Calculated properties

Compound; Case; Theory; Remark; Result
vapor-phase ligand metathesis of SiBr₄ with AlH₃ giving SiHBr₃ and AlH₂Br; -; r2SCAN-D4//ωB97X-D3(BJ); not checked against measurements; singlet TS enthalpy at 298 K with respect to the isolated reactants (step 2 of 2) -8.7 kJ mol⁻¹
bimolecular gas-phase insertion step SiH₂ + RhCl₃ → Rh(SiH₂Cl)Cl₂; -; PBE0-D3(BJ)//ωB97X-D3(BJ); "the same calculation in ωB97M-V missed its lab check on activation energies; a ground state's spin is unsure"; singlet TS enthalpy at 298 K with respect to the isolated reactants (step 2 of 2) -414.6 kJ mol⁻¹
gas-phase ligand exchange Ni(CH2CHCH2)Cp + Al(CH3)3 → Ni(CH3)Cp + Al(CH2CHCH2)(CH3)2; -; PW6B95-D3(BJ)//ωB97X-D3(BJ); "not checked against measurements; spin-contaminated"; singlet TS enthalpy at 298 K with respect to the isolated reactants (step 1 of 2) 29.7 kJ mol⁻¹
gas-phase formation of MoO₂(SiH₃)Br and SiH₃Br from MoO₂Br₂ and Si₂H₆ by silylation; -; PW6B95-D3(BJ)//ωB97X-D3(BJ); "not checked against measurements; DFT didn't confirm the whole path; part of the path wasn't followed, so the barrier may be higher"; ΔH‡(298 K) from separated reactants on the singlet surface 113.1 kJ mol⁻¹
gas-phase silylation Rh(hfac)(CO)2 + Si2H6 → Rh(SiH3)(CO)2 + SiH3OC(CF3)(CHC(CF3)(O)); hfac: hexafluoroacetylacetonate; PW6B95-D3(BJ)//ωB97X-D3(BJ); not checked against measurements; singlet TS enthalpy at 298 K with respect to the isolated reactants (step 2 of 2) 79.2 kJ mol⁻¹
gas-phase ligand exchange CoCp2 + AlCl3 → CoCpCl + AlCpCl2; -; PW6B95-D3(BJ)//ωB97X-D3(BJ); "not checked against measurements; spin-contaminated"; transition-state enthalpy at 298 K (relative to the separated reactants, doublet path, step 1 of 2) -6.5 kJ/mol
gas-phase reaction Ru(C2H5)Cp(CO)2 + SiCl(OSiH3)3 → RuCpCl(CO)2 + Si(OSiH3)3(CH2CH3); "second reactant: a molecular model of a chloride; surface modeled: silica"; ωB97M-V//ωB97X-D3(BJ); not checked against measurements; singlet TS enthalpy at 298 K with respect to the isolated reactants (step 1 of 2) 159.8 kJ mol⁻¹
bimolecular gas-phase insertion step SiH₂ + ZrF₄ → Zr(SiH₂F)F₃; -; PW6B95-D3(BJ)//ωB97X-D3(BJ); the same calculation in ωB97M-V missed its lab check on activation energies; singlet TS enthalpy at 298 K with respect to the isolated reactants (step 2 of 2) -112.4 kJ mol⁻¹
gas-phase reaction of MoCl₄ with N₂H₄ giving the oxidative-addition product Mo(NH₂)₂Cl₄; -; r2SCAN-D4//ωB97X-D3(BJ); the same calculation in ωB97M-V missed its lab check on activation energies; enthalpy of the transition state at 298 K relative to the separated reactants for step 2 of 2 on the triplet pathway 1.8 kJ mol⁻¹
gas-phase ligand exchange Pt(acac)2 + Si2H6 → PtH(acac) + CH3C(O)CHC(CH3)OSiH2SiH3; acac: acetylacetonate; ωB97M-V//ωB97X-D3(BJ); not checked against measurements; singlet TS enthalpy at 298 K with respect to the isolated reactants (step 2 of 2) 46.4 kJ mol⁻¹
gas-phase silylation Rh(hfac)(CO)2 + SiH4 → Rh(SiH3)(CO)2 + Hhfac; Hhfac: hexafluoroacetylacetone (enol), hfac: hexafluoroacetylacetonate; r2SCAN-D4//ωB97X-D3(BJ); "not checked against measurements; DFT didn't confirm the whole path; the saddle lies below the separated products; a lower saddle may exist; part of the path wasn't followed, so the barrier may be higher"; ΔH‡(298 K) from separated reactants on the singlet surface 89.8 kJ mol⁻¹
the gas-phase oxidative addition PtCl2(CO) + SiH2Cl2 → Pt(SiH2Cl)Cl3(CO); -; r2SCAN-D4//ωB97X-D3(BJ); "the same calculation in ωB97M-V missed its lab check on activation energies; part of the path wasn't followed, so the barrier may be higher"; ΔH‡(298 K) from separated reactants on the singlet surface -21.2 kJ mol⁻¹
gas-phase protolysis Pt(MeCp)(CH3)3 + HI → Pt(MeCp)(CH3)2I + CH4; -; PBE0-D3(BJ)//ωB97X-D3(BJ); the same calculation in ωB97M-V missed its lab check on activation energies; singlet TS enthalpy at 298 K with respect to the isolated reactants (step 2 of 2) 63.4 kJ mol⁻¹
the gas-phase reaction HfCpCl3 + Si(NH2)4 → Hf(NH2)Cl3 + Si(NH2)3(cyclo[CHCHCHCHCH]); "second reactant: a molecular model of an amino group; surface modeled: silicon nitride"; PBE0-D3(BJ)//ωB97X-D3(BJ); "not checked against measurements; another of the model's groups binds in the highest saddle, which may lie too low"; singlet TS enthalpy at 298 K with respect to the isolated reactants (step 1 of 2) 77.4 kJ mol⁻¹
gas-phase formation of Rh(SiHCl₂)(PF₃)₂ and HCl from RhCl(PF₃)₂ and SiH₂Cl₂ by silylation; -; PW6B95-D3(BJ)//ωB97X-D3(BJ); not checked against measurements; singlet TS enthalpy at 298 K with respect to the isolated reactants (step 2 of 2) -8.4 kJ mol⁻¹
the gas-phase ligand exchange Mo(CH2CHCH2)Cp(CO)2 + AlH3 → MoHCp(CO)2 + AlH2(CH2CHCH2); -; ωB97M-V//ωB97X-D3(BJ); "not checked against measurements; one step's saddle wasn't found in DFT"; singlet TS enthalpy at 298 K with respect to the isolated reactants (step 1 of 2) 60.9 kJ mol⁻¹
gas-phase oxidative addition Rh(MeCp) + Si2H6 → Rh(MeCp)(SiH3)2; -; PBE0-D3(BJ)//ωB97X-D3(BJ); the same calculation in ωB97M-V missed its lab check on activation energies; enthalpy of the transition state at 298 K relative to the separated reactants for step 2 of 2 on the triplet pathway -153.5 kJ mol⁻¹
vapor-phase ligand metathesis of IrF₆ with SiCl₄ giving IrClF₅ and SiCl₃F; -; ωB97M-V//ωB97X-D3(BJ); "not checked against measurements; strong spin-orbit coupling is left out"; transition-state enthalpy at 298 K (relative to the separated reactants, quartet path, step 2 of 2) 66.6 kJ/mol
vapor-phase ligand metathesis of TaF₅ with BCl₃ giving TaClF₄ and BCl₂F; -; r2SCAN-D4//ωB97X-D3(BJ); not checked against measurements; singlet TS enthalpy at 298 K with respect to the isolated reactants (step 2 of 2) -29.6 kJ mol⁻¹
gas-phase ligand exchange WH2Cp2 + AlH3 → WH3Cp + AlH2Cp; -; PBE0-D3(BJ)//ωB97X-D3(BJ); "not checked against measurements; strong spin-orbit coupling is left out"; enthalpy of the transition state at 298 K relative to the separated reactants for step 1 of 2 on the triplet pathway 68.1 kJ mol⁻¹
vapor-phase ligand metathesis of RhCl₃ with Al(C₂H₅)₃ giving Rh(C₂H₅)Cl₂ and Al(C₂H₅)₂Cl; -; r2SCAN-D4//ωB97X-D3(BJ); "not checked against measurements; a ground state's spin is unsure"; singlet TS enthalpy at 298 K with respect to the isolated reactants (step 2 of 2) -250.6 kJ mol⁻¹
the gas-phase silylation Ir(acac)(CO)2 + SiH2Cl2 → Ir(SiHCl2)(CO)2 + Hacac; Hacac: acetylacetone (enol), acac: acetylacetonate; PW6B95-D3(BJ)//ωB97X-D3(BJ); not checked against measurements; singlet TS enthalpy at 298 K with respect to the isolated reactants (step 1 of 2) 50.3 kJ mol⁻¹
bimolecular gas-phase addition step NH₃ + MoO₂Br₂ → Mo(NH₂O)(OH)Br₂; -; PW6B95-D3(BJ)//ωB97X-D3(BJ); "not checked against measurements; part of the path wasn't followed, so the barrier may be higher"; enthalpy of the transition state at 298 K relative to the separated reactants for step 2 of 2 on the triplet pathway 282.3 kJ mol⁻¹
gas-phase formation of Rh(SiH₃)(PF₃)₂ and SiH₃Cl from RhCl(PF₃)₂ and Si₂H₆ by silylation; -; PW6B95-D3(BJ)//ωB97X-D3(BJ); "not checked against measurements; a far lower saddle may exist"; singlet TS enthalpy at 298 K with respect to the isolated reactants (step 2 of 2) -94.3 kJ mol⁻¹
gas-phase ligand exchange Pt(MeCp)(CH3)3 + AlCl3 → Pt(CH3)3Cl + Al(MeCp)Cl2; -; r2SCAN-D4//ωB97X-D3(BJ); not checked against measurements; singlet TS enthalpy at 298 K with respect to the isolated reactants (step 1 of 2) -34.7 kJ mol⁻¹
gas-phase silylation IrCp(CO)2 + SiH4 → Ir(SiH3)(CO)2 + CpH; -; PW6B95-D3(BJ)//ωB97X-D3(BJ); "not checked against measurements; a lower saddle may exist"; singlet TS enthalpy at 298 K with respect to the isolated reactants (step 2 of 2) 128.0 kJ mol⁻¹
bimolecular gas-phase addition step NH₃ + MoO₂Cl₂ → Mo(NH₂O)(OH)Cl₂; -; ωB97M-V//ωB97X-D3(BJ); "not checked against measurements; spin-contaminated; part of the path wasn't followed, so the barrier may be higher"; singlet TS enthalpy at 298 K with respect to the isolated reactants (step 1 of 2) 234.4 kJ mol⁻¹
vapor-phase ligand metathesis of BCl₃ with AlI₃ giving BCl₂I and AlClI₂; -; PBE0-D3(BJ)//ωB97X-D3(BJ); not checked against measurements; singlet TS enthalpy at 298 K with respect to the isolated reactants (step 1 of 2) -20.5 kJ mol⁻¹
gas-phase silylation Ir(Me-amd)(CO)2 + SiH4 → Ir(SiH3)(CO)2 + HMe-amd; HMe-amd: N,N'-dimethylacetamidine, Me-amd: N,N'-dimethylacetamidinate; PW6B95-D3(BJ)//ωB97X-D3(BJ); not checked against measurements; singlet TS enthalpy at 298 K with respect to the isolated reactants (step 2 of 2) 57.9 kJ mol⁻¹
the gas-phase ligand exchange Ru(Me-amd)2(CO)2 + BH3 → RuH(Me-amd)(CO)2 + BH2N(C(CH3)(NCH3))(CH3); Me-amd: N,N'-dimethylacetamidinate; ωB97M-V//ωB97X-D3(BJ); not checked against measurements; singlet TS enthalpy at 298 K with respect to the isolated reactants (step 2 of 2) -82.1 kJ mol⁻¹
the gas-phase ligand exchange RuCl2(CO)3 + BH3 → RuHCl(CO)3 + BH2Cl; -; PW6B95-D3(BJ)//ωB97X-D3(BJ); not checked against measurements; singlet TS enthalpy at 298 K with respect to the isolated reactants (step 2 of 2) -99.9 kJ mol⁻¹
vapor-phase ligand metathesis of Rh(CH₂CHCH₂)(CO)₂ with AlCl₃ giving RhCl(CO)₂ and Al(CH₂CHCH₂)Cl₂; -; r2SCAN-D4//ωB97X-D3(BJ); not checked against measurements; singlet TS enthalpy at 298 K with respect to the isolated reactants (step 1 of 2) -27.4 kJ mol⁻¹